{"compound": "NaHoCl4", "space_group": "P-1", "method": "r2SCAN+rVV10", "remark": "4f moments left out", "net magnetization [μ_B/atom]": 0.0}